formula	case	method	remark	result
an extra Co atom in amorphous Al2O3	charge +3, Fermi level at mid-gap, mean over cells' lowest sites	PBEsol on r2SCAN geometries	not checked against measurements; a learned potential made the glass; an electronic state is unsure	formation energy with μ_Co = E(bulk Co) 3.95 eV; E_sol (ref. free Co atom) -1.87 eV
the gas-phase abstraction NiCl2 + H → NiCl + HCl	-	PBE0-D3(BJ)//ωB97X-D3(BJ)	the same calculation in ωB97M-V missed its lab check on activation energies; the saddle lies below the separated products	enthalpy barrier at 298 K with respect to the free reactants on the doublet potential energy surface -134.8 kJ mol⁻¹
amorphous ternary oxide containing gallium and zinc in a mole ratio of 1 to 2	Zn atom (bonded to 4 O; 3.32 Å from the defect) at interstitial H (charge +1; as a hydroxyl; nearest metals Zn at 2.5 Å, Zn at 2.7 Å, Zn at 2.8 Å, Ga at 2.8 Å and Ga at 3.1 Å)	DFT (r2SCAN)	not checked against measurements; a learned potential made the glass; includes a lasting rearrangement of the glass; without the cell's charged background, about 0.2 eV higher per unit of positive charge; with the core hole its sign may differ	Zn 1s XPS binding energy shift (initial-state approximation) referenced to the mean of all Zn sites in the defect-free film 0.16 eV; initial-state zinc 1s core-electron binding energy minus that of the same atom without the defect -0.04 eV
α-cristobalite SiO2(101) with 4.9 single silanols per nm²	etch step (*O)3Zr(OH) + HF(g) + H2O(g) → (*O)3ZrF + H2O(g) + H2O(g) (HF replacing OH, with H2O as the proton's relay; Zr in place of the reacting Si atom), 1.63 nm² cell	HSE06-D3(BJ)//r2SCAN+rVV10 with a ωB97M-V cluster correction	r2SCAN+rVV10 missed its lab check on barriers; a barrierless path may exist; a higher saddle may lie on the way; the saddle covers only a later part of the step; the saddle covers only part of the step; the saddle may be that of another motion	reverse barrier from the adsorbed products 0.02 eV
Si(100)-(2×1):Cl with Cl–Si–Si–Cl dimers	surface Cl atom (bonded to Zr of the adsorbate; 0.2 Å above the adsorbate-free surface's top heavy atom) beside reacted Zr(NMe2)4 (split into C6H18ClN3Zr (with Cl from the slab, with no bond to the surface) and C2H6N (on Si)), adsorption density 0.85 nm⁻²	HSE06 ΔSCF on r2SCAN+rVV10 geometries	its lab check passed, but had no case like this; other products may be lower	Cl 2p3/2 binding energy (referenced to the vacuum level of the adsorbate-free surface, calibrated to one measured line) 203.35 eV
wurtzite-type GaN with lanthanum substituted on 16.7% of the cation sites	(0001) monodomain film, in-plane biaxial strain +1%, a single quasi-random Ga40La8N48 configuration	r2SCAN+rVV10	-	piezoelectric tensor component e33 at fixed internal coordinates -0.93 C/m2; e33 − e33^(0), with e33^(0) the clamped-ion term 1.97 C/m2; clamped-ion elastic constant C33 362 GPa
WSi2 (C11b), (116)[1-10] symmetric tilt grain boundary	-	RPBE	not checked against measurements	σGB (grain boundary energy) 1.089 J/m^2
pristine Pt(111)	one impact of a neutral 4 eV Xe atom, target at 0 K, bombarded at 45° to the normal, line of incidence 1.08 and 1.87 Å from two Pt atoms in the top surface plane	r2SCAN molecular dynamics	not checked against measurements; one trajectory, not a mean	substrate broken-bond count (final state) 0.00
rocksalt-structured AlN with 25% of its cation sites taken by Mg and 25% by Si	0 GPa, Al24Mg12Si12N48 quasirandom supercell, single configuration	DFT-LDA	not checked against measurements	a 4.031 Å
bare monoclinic ZrO2(-111)	C atom (bonded to H and 2 C) of intact adsorbed hexafluoroacetylacetone (enol), coverage 0.75 per nm²	r2SCAN ΔSCF on r2SCAN+rVV10 geometries	not checked against measurements; at best metastable, as a reacted form is lower	C 1s binding energy minus that of C attached to H and 2 C in gas-phase hexafluoroacetylacetone -2.32 eV; initial-state part of the C 1s shift (relative to C bonded to H and 2 C in gaseous Hhfac) -0.82 eV; final-state (screening) part of the C 1s shift (relative to C bonded to H and 2 C in gaseous Hhfac) -1.50 eV
InGaZnO4 (amorphous, quench rate = 270 K/ps)	In atom (with a share of the trapped electrons; neighbours O at 2.16, 2.20, 2.25 and 2.30 Å; nearest metal Zn at 2.64 Å; 5.22 Å from the defect) at interstitial H (charge -1; as a hydroxyl; nearest metals Ga at 2.5 Å, Ga at 2.6 Å, Zn at 2.6 Å, Ga at 2.8 Å and Zn at 2.9 Å)	DFT (r2SCAN)	such values missed their lab check, which had only other elements; a learned potential made the glass; it may ionize in a larger cell; metals trap two of the electrons, and in HSE06 such forms are almost never as stable as charge +1	¹¹⁵In nuclear quadrupole coupling constant (C_Q) 167 MHz; asymmetry parameter of the nuclear quadrupole interaction 0.47
bare Co(0001) surface	O atom (bonded to 3 Co of the surface) of the adsorbed product of the step MoO2Cl2 → MoOCl2* + O*, adsorption density 1.19 nm⁻²	r2SCAN on r2SCAN+rVV10 geometries	the product may have lower forms	Bader atomic charge q(O) in the electronic ground state -0.96 e; Bader charge of O with the core hole (hole charge included) -0.71 e; local spin magnetic moment on O in the ground state 0.22 Bohr magnetons; spin magnetic moment localised on the oxygen site with the core-level vacancy present 0.10 Bohr magnetons; Bader electron gain ΔN of the adsorbate in response to core ionization (overestimates the transferred charge) 0.78